DFT results

MoO2Br2* + H* → MoO2Br* + HBr* on Mo(110) (5.3 H/nm² precoverage), supercell area of 1.12 nm²; rev-vdW-DF2 (remark: this method missed its lab check on clean surfaces' barriers; it may split as it lands; no saddle, and the path may rise further); energy of the proposed path's top above the separately adsorbed reactants: 2.49 eV